DFT results

reaction ScCp2Cl(g) + 5 Al(CH3)3(g) + 1/2 H2(g) → Al3Sc(s) + AlCp(g) + AlCl(g) + CpH(g) + 15 CH3(g)
functional: r2SCAN+rVV10//rev-vdW-DF2
remark: this method missed its lab check, putting depositions too far uphill
electronic reaction energy: 28.75 eV
reaction free energy with each gas at 1 bar (200 °C): 20.11 eV
reaction free energy with each gas at 1 bar (300 °C): 18.58 eV
reaction free energy with each gas at 1 bar (400 °C): 17.08 eV

Si-N bond-breaking reaction in wet etching of silicon nitride by aqueous F⁻ (cluster model Si(OH)3-NHSiH3), 2 further explicit waters, etchant at 1 mol/L, associative path
functional: r2SCAN-D4/SMD//B3LYP-D4
remark: this method missed its lab check; ωB97M-V's Si-N barriers are far below those from measured etch rates
Gibbs energy barrier at 25 °C (largest rise from the reactants or any minimum reached first): 49.4 kJ/mol
log10 of the Eyring rate per bond in s⁻¹ (25 °C, 1 mol/L of etchant): 4.1